DFT results

formula; symmetry; method; result
YMo6Se8; R-3; r²SCAN; "elastic tensor component C11 109 GPa; elastic tensor component C12 48.1 GPa; elastic tensor component C13 57.2 GPa; elastic tensor component C33 208 GPa; elastic tensor component C44 46.0 GPa; elastic tensor component C14 12.4 GPa"
C19H13BrO2; P21; r2SCAN+rVV10 shifted to the HSE06 gap; "lowest photon energy with direct absorption coefficient α_dir ≥ 1 μm⁻¹ 3.60 eV; calculated onset–gap separation (E_onset − E_gap) 0.02 eV; lowest photon energy with direct absorption coefficient α_dir ≥ 10 μm⁻¹ 3.99 eV; absorption coefficient at 589 nm from direct transitions 0.00 per μm; η_max of an ideal 0.5 μm thick solar cell (direct transitions only) 0.8 %"
Al2CuLa8; C2/m; r²SCAN; "unscreened free-carrier plasma energy ħω_p 2.18 eV; minimum unscreened plasma energy over polarizations 2.01 eV; lowest plasmon energy 11.45 eV; LSPR quality factor −ε′/ε″ (λ = 633 nm) 0.36; solar absorptance of an opaque sample 34 %; light transmittance τ_v of a 10 nm layer 19 %"
BaSmTcN4; P21/m; r²SCAN; "nearest-neighbour bond length d(Tc–N) 1.77 Å; nearest-neighbour bond length d(Sm–N) 2.40 Å; nearest-neighbour bond length d(Ba–N) 2.76 Å"
C18H13FO2; P21; r2SCAN+rVV10; "energy above hull (E_hull) 197 meV per atom; energy of cohesion 5.34 eV/atom; theoretical density 1.45 g/cm^3"
BaSrMnTe3; Pnma; HSE06; calculated band gap 2.11 eV
B4Fe; Immm; r²SCAN; "λ_dip (reflectance) 550 nm; minimum reflectance of the dip 34 %"
Ba3Ga2Sn7; P2/m; r²SCAN; "⟨V_Bader⟩(Ba) 28.4 Å^3; ⟨V_Bader⟩(Ga) 22.8 Å^3; ⟨V_Bader⟩(Sn) 33.8 Å^3"
Ti2Ni5Cu; I4/mmm; r²SCAN; formation energy from the elements -0.31 eV/atom
CoNa2O4Sr; I-4; r2SCAN+U; "nearest-neighbour bond length d(Co–O) 1.78 Å; nearest-neighbour bond length d(Na–O) 2.28 Å; nearest-neighbour bond length d(Sr–O) 2.54 Å"
Bi6O5F8; P1; r²SCAN; "elastic tensor component C45 -3.6 GPa; elastic tensor component C46 -1.2 GPa; elastic tensor component C56 -0.9 GPa"
AuLa2Si; P21/m; r²SCAN; "L* (CIELAB colour) 76; CIELAB a* (+ red, − green) 1; CIE 1976 b* coordinate 1; CIE 1976 a,b chroma 1"